At the r2SCAN-L level, rhombohedral Al4 B2 In1 N7 in R3m shows an electron effective mass of 0.62 mₑ. According to r²SCAN, Bi12HfO20 in I23 (+1.2% biaxial strain in the (001) plane) has an electron effective mass of 0.56 mₑ. At the PBEsol level, tetragonal Al4 As2 N1 P1 in P-4m2 (remark: doubtful) shows an electron effective mass of 0.25 mₑ. At the BLYP+D3 level, trigonal Li1 Na1 S2 Zn1 in P3m1 (+0.75% biaxial strain in the (0001) plane) shows an electron effective mass of 0.21 mₑ.